At the LDA level, MoTaO4 (space group P-42_1m) shows a DOS within ~0.4 eV of E_F of 0.411 states/eV per atom. At the PBEsol level, a Zr_Hf center in a sheet of HfPtSe2Te2 (on 1 of 6 sublattice sites) shows a DOS within ~0.4 eV of E_F of 0.259 states/eV per atom. At the rev-vdW-DF2 level, a Sb_Nb center in NbMoSe4 (space group P-6m2) (on 1 of 4 sublattice sites) shows a DOS within ~0.4 eV of E_F of 0.300 states/eV per atom. At the PBE level, FeB-type TiSi (space group Pnma) shows a DOS within ~0.4 eV of E_F of 0.398 states/eV per atom. At the r2SCAN+SOC level, CuAl (space group P-6m2) shows a DOS within ~0.4 eV of E_F of 0.231 states/eV per atom. At the PBEsol level, an Au_Ag center in AgAl6 (space group R-3) (on 1 of 4 sublattice sites) shows a DOS within ~0.4 eV of E_F of 0.379 states/eV per atom. At the LDA level, SrPbNb2O6 (space group Fm-3m) shows a DOS within ~0.4 eV of E_F of 0.312 states/eV per atom. According to r2SCAN+rVV10, Mo2WAl (space group Imm2) has a DOS within ~0.4 eV of E_F of 0.650 states/eV per atom. At the LAK level, Fe3InC (space group Pm-3m) shows a DOS within ~0.4 eV of E_F of 0.672 states/eV per atom, a spin polarisation near the Fermi level of -62.14 % and a max. atomic spin moment m_s of 2.398 Bohr magnetons. According to PBE, a Cd_In center in epsilon-Au3In (Cd doping level: 25%) has a DOS within ~0.4 eV of E_F of 0.313 states/eV per atom. According to PBE, a neutral Vac_Si center (site 2 of 4) in TiNbSi4 (space group Amm2) (30-atom supercell) has a DOS within ~0.4 eV of E_F of 0.335 states/eV per atom. According to LDA, a freestanding sheet of NbSnPtS6 has a DOS within ~0.4 eV of E_F of 0.334 states/eV per atom. According to PBE, a neutral Mg_Au center in B2 AuMg (32-atom supercell) has a DOS within ~0.4 eV of E_F of 0.295 states/eV per atom. According to PBEsol, a neutral Vac_C center (site 2 of 4) in Zr2Ta5C7 (space group C2/m) (28-atom supercell) has a DOS within ~0.4 eV of E_F of 0.304 states/eV per atom. At the r2SCAN+D3(BJ)-ATM level, a S_N center (site 2 of 4) in MoWN2 (space group P3m1) (on 1 of 16 sublattice sites) shows a DOS within ~0.4 eV of E_F of 0.390 states/eV per atom. According to PW91, a neutral Si vacancy in SnSiGe2 (space group R3m) (28-atom cell) has a DOS within ~0.4 eV of E_F of 0.211 states/eV per atom.